DFT results

We ran r2SCAN on HSE06 geometries on Nb on Zr's site next to Sr on Zr's site in monoclinic ZrO2 (P21/c) (charge -2, spin 1/2, about C1 symmetry, nucleus: Zr with 7 O at 1.99 to 2.31 Å, 3.92 Å from the atom with the most spin) (remark: not checked against measurements) and found that its quadrupole coupling eQVzz/h of ⁹¹Zr is -34.9 MHz.